Calculated properties

At the r2SCAN level, Cs₂AgGaF₆ (Fm3̄m) shows a static k value of 8. According to r2SCAN, from the Fermi surface, Fe₃Si (Fm3̄m) has an average plasma frequency ωp of 6.29 eV. At the r2SCAN+rVV10 level, KCu4As (Cmcm) shows a ρ_calc of 6.06 g/cm3, a ΔE vs. competing phases of 64 meV atom⁻¹, an energy of cohesion of 3.55 eV per atom and a Fermi-level density of states of 0.27 per eV per atom. At the r2SCAN level, RbK2(TeO3)F (Cm) shows a ρ_calc of 3.63 g/cm3, a ΔE vs. competing phases of 3 meV atom⁻¹ and an energy of cohesion of 3.71 eV per atom. At the r2SCAN+D4 level, BiRhS (P2₁3) shows a net magnetization of 0.0 μB per atom. According to DD-r2SCANH with spin-orbit coupling, Cd₂SbI (I4̄2d) has a theoretical electronic band gap of 1.6 eV. According to r2SCAN, Li₂ZrTeO₆ (R3) has a me* of 0.78 mₑ. At the HSE06 level, BaCdAsH (P3m1) shows a theoretical minimum vertical gap between the valence and conduction bands of 1.69 eV. At the r2SCAN, harmonic level, CaTa4O11 (P6322) (at: M) shows a r2SCAN-calculated lowest optical vibrational frequency at Γ (minus sign for imaginary modes) of 63 cm^-1, a frequency of the top phonon branch at Γ at the r2SCAN level, ignoring LO-TO splitting of 904 cm^-1, a lowest cell-doubling phonon frequency (r2SCAN, negative if imaginary) of 40 cm^-1, a largest-magnitude imaginary frequency in the r2SCAN phonon spectrum (shown as negative, 0 if none) of 0 cm^-1, a maximum phonon frequency (r2SCAN) of 913 cm^-1 and a centre of gravity of the r²SCAN vibrational density of states of 374 cm^-1. At the isotropic Eliashberg theory in PBEsol level, ordered IrTe₁.₇₅Se₀.₂₅ (P3m1) shows a superconducting Tc within the isotropic approximation to Eliashberg theory of 4.5 K. According to r2SCAN, SnPO₃ (P2₁/c) has a ρ_calc of 3.17 g/cm3, a ΔE vs. competing phases of 64 meV atom⁻¹ and an energy of cohesion of 4.91 eV per atom. According to r2SCAN+rVV10 with independent particles and HSE06's gap, at long wavelengths, Ba2OI2 (Ibam) has an independent-particle birefringence Δn in the long-wavelength limit of 0.020 and a n(0) (IPA) of 1.93. At the r2SCAN level, Na₂ZnGaH₂ (P4mm) shows a formation energy from the elements of -0.1 eV per atom. According to r2SCAN+rVV10, Cs₂TiGe₃O₉ (P6̄c2) has a ρ_calc of 4.93 g/cm3, a ΔE vs. competing phases of 71 meV atom⁻¹ and an energy of cohesion of 5.16 eV per atom. At the r2SCAN+rVV10 level, LaPbSbTe (P4/mmm) shows a net magnetization of 0.0 μB per atom. According to a thermal average over PBEsol's bands (fitted to HSE06's, with spin-orbit coupling), rock-salt CaO (Fm3̄m) (carriers: holes) has a m*h,cond (HSE06 bands) of 1.590 mₑ. According to r2SCAN+rVV10, chalcopyrite LiAlTe₂ has a largest squared coupling factor of the longitudinal thickness mode of 0.1 %, a maximum longitudinal piezoelectric coefficient d33 of 2.0 pC/N, a highest longitudinal piezoelectric stress constant of 0.07 C/m2, a largest thin-film transverse piezoelectric coefficient e31,f of 0.09 C/m2, a highest longitudinal piezoelectric g constant of 30.0 mV m/N and a maximum energy harvesting figure of merit e31,f²/ε of 0.1 GPa. According to HSE06, CaSnN2 (R-3m) has an atomic volume of 13 A^3/atom. According to r2SCAN+rVV10, from the optical spectrum, Nb3Ga2 (P4/mbm) has an intraband plasma energy ħω_p of 3.74 eV. According to r2SCAN, CsIn4SbAs (I-4m2) (no spin) has an atomic volume of 36 A^3/atom. According to r2SCAN, Au₂ScInS₄ (P2/m) has a net magnetization of 0.0 μB per atom. At the r2SCAN+U level, ZnFe₂GeO₆ (R3) shows a theoretical electronic band gap of 2.4 eV. According to r2SCAN, KLiZnO2 (C2/m) has a largest principal effective mass of holes of 27.6 mₑ, a vertical energy spacing from the valence band edge to the next band below of 0.06 eV, a minimum CB to CB+1 separation ΔE_min around the CBM of 2.48 eV, a closest approach in energy of the top valence band to the next lower band around the VBM of 0.00 eV, a splitting between the spin-up and spin-down conduction band minima of 0.00 eV and a magnitude of the exchange splitting of the valence band edge of 0.00 eV. At the r2SCAN+rVV10 level, Tl4HfTe4 (R-3) shows a ρ_calc of 8.53 g/cm3, a ΔE vs. competing phases of -7 meV atom⁻¹ and an energy of cohesion of 3.47 eV per atom. According to r2SCAN, Sr₃Ag₂Te₂ (R3̄m) has an atomic volume of 33 A^3/atom. According to PBEsol, CaCoB₄ (Cmmm) has a resistivity of a square wire of width 8 nm at 300 K of 34.5 micro-ohm cm. At the HSE06 level, RbLiWO₄ (Pc) shows a theoretical electronic band gap of 6.3 eV. According to r2SCAN, SrPbF5 (Cmcm) has a ρ_calc of 6.46 g/cm3 and an energy of cohesion of 4.44 eV per atom. According to r2SCAN+rVV10, CaWO4 (P2/c) has a formation energy from the elements of -2.9 eV per atom. In the lab, CaWO4 (tetragonal, I41/a) shows a formation enthalpy of -1640.2 kJ/mol (298 K). According to r2SCAN+rVV10, CaHg₂Pt₃O₆ (P3̄m1) has a formation energy from the elements of -1.1 eV per atom. At the HSE06 level, CuHgAlTe₃ (C222₁) shows a theoretical minimum vertical gap between the valence and conduction bands of 1.29 eV and a ρ_calc of 6.22 g/cm3. According to r2SCAN+rVV10, RbK₂Bi (Fm3̄m) has a theoretical electronic band gap of 0.8 eV.